Simulation summary

[LDA] La3AlO (Pm-3m): volume per atom = 24 A^3/atom